Calculated properties

Calculations on the reaction O(surface) + 1/2 S2(g) → S(surface) + 1/2 O2(g) on surface obtained from bare monoclinic HfO₂(1̄11) by removing 0.8 O per nm² and filling the vacated sites with S (1.31 nm² cell) with rev-vdW-DF2//r2SCAN+rVV10 (remark: not checked against measurements) yield a mean reaction energy (from zero up to this coverage) of 1.32 eV.